Ba2Bi2O2Se3 [C2/m] by PBEsol → formation energy from the elements -1.6 eV/atom
Zr4V2C3 [P31m] by SevenNet-l3i5 (machine-learned potential) → formation energy from the elements -0.5 eV/atom
Y3RhGa3Si2 [P-62m] by SevenNet-0 (machine-learned potential) → formation energy from the elements -0.8 eV/atom
AlTaPt2 [Pmm2] by r²SCAN-L → formation energy from the elements -0.7 eV/atom
Pb2Ge2S3Se [R-3m] by PET-OMAD-S (machine-learned potential) → formation energy from the elements -0.4 eV/atom
SnPbGe2Te6 [P312] by PET-MAD-S 1.6 (machine-learned potential) (remark: doubtful: it includes the strain energy of another functional's geometry) → formation energy from the elements -0.2 eV/atom
Hf2CAs [R3m] by PBEsol → formation energy from the elements -1.0 eV/atom
CdAgPO4 [I-4] by RPA@r²SCAN → formation energy from the elements -1.7 eV/atom